Computed values

crystal	symmetry	functional	result
Cl6 Ga1 U1	C2/m, No. 12	r2SCAN+rVV10	field gradient Vzz (Ga) -1.15 ×10²¹ V/m²; field gradient's asymmetry (Ga) 0.10; quadrupole coupling size (Ga) 4.76 MHz; highest NQR line (Ga) 2.38 MHz
C7H10NO6P	P-1, No. 2	r2SCAN+rVV10	field gradient Vzz (P) -3.76 ×10²¹ V/m²; field gradient's asymmetry (P) 0.94; field gradient Vzz (N) 3.13 ×10²¹ V/m²; field gradient's asymmetry (N) 0.11; quadrupole coupling size (N) 1.55 MHz; highest NQR line (N) 1.20 MHz
I2 O1 Ra2	Ibam, No. 72	r2SCAN+rVV10	field gradient Vzz (I) 5.78 ×10²¹ V/m²; field gradient's asymmetry (I) 0.54; quadrupole coupling size (I) 96.2 MHz; highest NQR line (I) 27.5 MHz
Ag2 La1 Mg5	Immm, No. 71	r2SCAN meta-GGA	field gradient Vzz (La) 10.7 ×10²¹ V/m²; field gradient's asymmetry (La) 0.44; quadrupole coupling size (La) 53.4 MHz; highest NQR line (La) 11.2 MHz; field gradient Vzz (Ag) 2.13 ×10²¹ V/m²; field gradient's asymmetry (Ag) 0.70
B2 Bi1 Ca1 O6	R-3, No. 148	r2SCAN meta-GGA	field gradient Vzz (Ca) -2.14 ×10²¹ V/m²; field gradient's asymmetry (Ca) 0.00; quadrupole coupling size (Ca) 2.11 MHz; highest NQR line (Ca) 0.452 MHz; field gradient Vzz (Bi) -2.57 ×10²¹ V/m²; field gradient's asymmetry (Bi) 0.00
Cd1 Pb2 S6 U1	R3, No. 146	r2SCAN+rVV10	field gradient Vzz (Cd) 2.86 ×10²¹ V/m²; field gradient's asymmetry (Cd) 0.00; field gradient Vzz (U) 4.95 ×10²¹ V/m²; field gradient's asymmetry (U) 0.00
Ba1 Be2 F8 K2	R-3m, No. 166	r2SCAN meta-GGA	field gradient Vzz (K) -0.38 ×10²¹ V/m²; field gradient's asymmetry (K) 0.00; quadrupole coupling size (K) 0.555 MHz; highest NQR line (K) 0.277 MHz; field gradient Vzz (Ba) -17.0 ×10²¹ V/m²; field gradient's asymmetry (Ba) 0.00
Cu1 Pa1 Pd6	P4/mmm, No. 123	r2SCAN meta-GGA	field gradient Vzz (Cu) 0.17 ×10²¹ V/m²; field gradient's asymmetry (Cu) 0.00; quadrupole coupling size (Cu) 0.929 MHz; highest NQR line (Cu) 0.464 MHz
Pb2ZrTiO6 (PZT 50/50)	P4mm, No. 99	r2SCAN meta-GGA	field gradient Vzz (Ti) 2.00 ×10²¹ V/m²; field gradient's asymmetry (Ti) 0.00; quadrupole coupling size (Ti) 11.9 MHz; highest NQR line (Ti) 2.56 MHz
Ta3VGa2C2	P3m1	r2SCAN meta-GGA	field gradient Vzz (V) 0.50 ×10²¹ V/m²; field gradient's asymmetry (V) 0.02; quadrupole coupling size (V) 0.624 MHz; highest NQR line (V) 0.134 MHz
Ag7 S1 Se3	Cm, No. 8	r2SCAN meta-GGA	field gradient Vzz (S) -2.24 ×10²¹ V/m²; field gradient's asymmetry (S) 0.68; quadrupole coupling size (S) 3.76 MHz; highest NQR line (S) 2.02 MHz
Li2CeN2	P-3m1	r2SCAN meta-GGA	field gradient Vzz (Li) -0.10 ×10²¹ V/m²; field gradient's asymmetry (Li) 0.00; quadrupole coupling size (Li) 0.097 MHz; highest NQR line (Li) 0.048 MHz; field gradient Vzz (Ce) 15.5 ×10²¹ V/m²; field gradient's asymmetry (Ce) 0.00
leiteite zinc metaarsenite	-	r2SCAN+rVV10	field gradient Vzz (Zn) 2.80 ×10²¹ V/m²; field gradient's asymmetry (Zn) 0.82; quadrupole coupling size (Zn) 8.25 MHz; highest NQR line (Zn) 2.25 MHz
Ca2 Si3 Zn1	Imm2, No. 44	r2SCAN meta-GGA	field gradient Vzz (Zn) 5.42 ×10²¹ V/m²; field gradient's asymmetry (Zn) 0.16; quadrupole coupling size (Zn) 16.0 MHz; highest NQR line (Zn) 4.77 MHz
C15H16N2O5S	P-1, No. 2	r2SCAN+rVV10	field gradient Vzz (S) 17.8 ×10²¹ V/m²; field gradient's asymmetry (S) 0.61; quadrupole coupling size (S) 29.9 MHz; highest NQR line (S) 15.9 MHz
Ge2 Ir1 Mg1	Cmcm, No. 63	r2SCAN meta-GGA	field gradient Vzz (Mg) -2.94 ×10²¹ V/m²; field gradient's asymmetry (Mg) 0.98; quadrupole coupling size (Mg) 14.1 MHz; highest NQR line (Mg) 3.75 MHz; field gradient Vzz (Ge) 8.47 ×10²¹ V/m²; field gradient's asymmetry (Ge) 0.26
K1 Ni4 O12 P3	Pnnm, No. 58	r2SCAN+U	field gradient Vzz (K) 2.60 ×10²¹ V/m²; field gradient's asymmetry (K) 0.63; quadrupole coupling size (K) 3.80 MHz; highest NQR line (K) 2.02 MHz
Sr2MgPt3Si4	P-4m2	r2SCAN meta-GGA	field gradient Vzz (Sr) 2.74 ×10²¹ V/m²; field gradient's asymmetry (Sr) 0.53; quadrupole coupling size (Sr) 20.2 MHz; highest NQR line (Sr) 3.29 MHz; field gradient Vzz (Mg) -0.27 ×10²¹ V/m²; field gradient's asymmetry (Mg) 0.00
Ru5PdAl6	Immm	r2SCAN meta-GGA	field gradient Vzz (Pd) 2.45 ×10²¹ V/m²; field gradient's asymmetry (Pd) 0.94; quadrupole coupling size (Pd) 39.1 MHz; highest NQR line (Pd) 10.5 MHz
Mn7AuN2	P4/mmm	r2SCAN meta-GGA	field gradient Vzz (N) 0.07 ×10²¹ V/m²; field gradient's asymmetry (N) 0.00; quadrupole coupling size (N) 0.034 MHz; highest NQR line (N) 0.025 MHz
RuBr3F	P2/c	r2SCAN+rVV10	field gradient Vzz (Ru) -14.1 ×10²¹ V/m²; field gradient's asymmetry (Ru) 0.02; quadrupole coupling size (Ru) 157 MHz; highest NQR line (Ru) 47.1 MHz; field gradient Vzz (F) -12.2 ×10²¹ V/m²; field gradient's asymmetry (F) 0.87
C6H16Cl4CoN2	C2/c, No. 15	r2SCAN+rVV10	field gradient Vzz (N) -1.89 ×10²¹ V/m²; field gradient's asymmetry (N) 0.96; quadrupole coupling size (N) 0.935 MHz; highest NQR line (N) 0.927 MHz; field gradient Vzz (Co) -1.93 ×10²¹ V/m²; field gradient's asymmetry (Co) 0.29
Ba2 O11 Te2 V2	P2_1/m, No. 11	r2SCAN meta-GGA	field gradient Vzz (Te) -57.8 ×10²¹ V/m²; field gradient's asymmetry (Te) 0.28
As2 Ni2 Sr1 Zr1	P6_3/mmc, No. 194	r2SCAN meta-GGA	field gradient Vzz (As) -1.11 ×10²¹ V/m²; field gradient's asymmetry (As) 0.00; quadrupole coupling size (As) 8.32 MHz; highest NQR line (As) 4.16 MHz
Cl6 K2 Mg1 Pu1	P2_1/c, No. 14	r2SCAN+U	field gradient Vzz (K) -0.78 ×10²¹ V/m²; field gradient's asymmetry (K) 0.36; quadrupole coupling size (K) 1.14 MHz; highest NQR line (K) 0.581 MHz; field gradient Vzz (Mg) 0.23 ×10²¹ V/m²; field gradient's asymmetry (Mg) 0.09
C10H6Cl4CuF2N2	P-1	r2SCAN+rVV10	field gradient Vzz (Cu) -11.8 ×10²¹ V/m²; field gradient's asymmetry (Cu) 0.14; quadrupole coupling size (Cu) 62.8 MHz; highest NQR line (Cu) 31.5 MHz
Cd1 Cl6 Li2 Sr1	C2/c, No. 15	r2SCAN+rVV10	field gradient Vzz (Li) 0.058 ×10²¹ V/m²; field gradient's asymmetry (Li) 0.73; quadrupole coupling size (Li) 0.056 MHz; highest NQR line (Li) 0.031 MHz; field gradient Vzz (Sr) 3.43 ×10²¹ V/m²; field gradient's asymmetry (Sr) 0.20
C3 N4 O1 Zr8	R-3m, No. 166	r2SCAN meta-GGA	field gradient Vzz (C) -0.20 ×10²¹ V/m²; field gradient's asymmetry (C) 0.67; field gradient Vzz (O) 0.72 ×10²¹ V/m²; field gradient's asymmetry (O) 0.00; quadrupole coupling size (O) 0.443 MHz; highest NQR line (O) 0.133 MHz
C13H8Cl2O	C2/c	r2SCAN+rVV10	field gradient Vzz (O) -17.9 ×10²¹ V/m²; field gradient's asymmetry (O) 0.24; quadrupole coupling size (O) 11.1 MHz; highest NQR line (O) 3.30 MHz; field gradient Vzz (Cl) 34.9 ×10²¹ V/m²; field gradient's asymmetry (Cl) 0.13
P1 Te2 Ti2	R-3m, No. 166	r2SCAN+rVV10	field gradient Vzz (Te) -13.4 ×10²¹ V/m²; field gradient's asymmetry (Te) 0.00
F12 Rb2 Sr1 Zn3	R-3m, No. 166	r2SCAN meta-GGA	field gradient Vzz (Rb) -0.53 ×10²¹ V/m²; field gradient's asymmetry (Rb) 0.00; quadrupole coupling size (Rb) 1.71 MHz; highest NQR line (Rb) 0.857 MHz; field gradient Vzz (Sr) 8.38 ×10²¹ V/m²; field gradient's asymmetry (Sr) 0.00
Ag6 Al1 Ba2 Mg1	R-3m, No. 166	r2SCAN meta-GGA	field gradient Vzz (Ba) -4.77 ×10²¹ V/m²; field gradient's asymmetry (Ba) 0.00; quadrupole coupling size (Ba) 27.2 MHz; highest NQR line (Ba) 13.6 MHz; field gradient Vzz (Mg) -2.27 ×10²¹ V/m²; field gradient's asymmetry (Mg) 0.00